An In atom (neighbours O at 2.08, 2.11, 2.14, 2.20 and 2.32 Å; nearest metal Zn at 2.76 Å; 3.59 Å from the defect) at an O vacancy with one H 3.9 Å away (charge 0; as H on metal; the missing O was bonded to 1 In, 2 Ga and 1 Zn; the metals nearest to the vacant site are In at 2.0 Å, Zn at 2.3 Å, Zn at 2.4 Å, In at 2.6 Å and Zn at 3.5 Å) in low-density non-crystalline InGaZnO₄ (mass density 5.24 g/cm³) was studied in r²SCAN (remark: a learned potential made the glass; it may ionize in a larger cell; this form is never the stable one in HSE06), where its l = 0 component of the spin population in the atom's PAW augmentation sphere equals 0.010 electrons, its α minus β p-electron population in the atom's PAW sphere equals 0.001 electrons and its atomic d spin population ρ_d within the PAW radius equals 0.000 electrons. An O atom (neighbours Ga at 1.89 Å (which has 3 O), Zn at 1.99 Å (4 O), Zn at 2.01 Å (4 O), Zn at 2.20 Å (5 O); 3.11 Å from the defect) at an O vacancy (charge +1; the missing O was bonded to 1 In and 2 Ga; nearest metals In at 1.4 Å, Ga at 2.0 Å, Ga at 2.4 Å, In at 3.3 Å and Zn at 3.5 Å) in non-crystalline In–Ga–Zn oxide with [In]:[Ga]:[Zn] = 2:3:1 was studied in r²SCAN (remark: a learned potential made the glass; this form is never the stable one in HSE06), where its l = 0 component of the spin population in the atom's PAW augmentation sphere equals 0.004 electrons and its α minus β p-electron population in the atom's PAW sphere equals 0.055 electrons. A Zn atom (neighbours O at 1.92, 2.09 and 2.27 Å; nearest metal Zn at 2.65 Å; 3.43 Å from the defect) with the most spin in its sphere at an O vacancy holding one H (charge 0; as H on metal; the missing O was bonded to 2 Ga and 1 Zn; nearest metals Ga at 1.9 Å, Ga at 2.0 Å, Zn at 3.4 Å, Ga at 3.7 Å and Ga at 3.7 Å) in a-GaZnO (Ga:Zn = 1:1) was studied in LAK on r²SCAN geometries (remark: a learned potential made the glass; this form is never the stable one in HSE06), where its l = 0 component of the spin population in the atom's PAW augmentation sphere equals 0.165 electrons, its α minus β p-electron population in the atom's PAW sphere equals 0.080 electrons and its atomic d spin population ρ_d within the PAW radius equals -0.015 electrons.